{"compound": "Ba3 In1 Mg2", "space_group": "#65", "method": "DFT (r2SCAN)", "unscreened Drude ħω_p [eV]": 3.24, "smallest eigenvalue of the unscreened plasma frequency tensor [eV]": 2.94, "lowest volume plasmon energy E_p [eV]": 8.62, "−ε_1/ε_2 at 633 nm": 0.48, "solar absorptance α_s (opaque) [%]": 41, "daylight transmittance of a 10 nm film [%]": 39}
{"compound": "Cs6 Ga1 K3 Sb4", "space_group": "#194", "method": "r²SCAN+rVV10", "in-plane (ab) hole effective mass [mₑ]": 2.2, "effective hole mass along the crystallographic c axis [mₑ]": 1.1}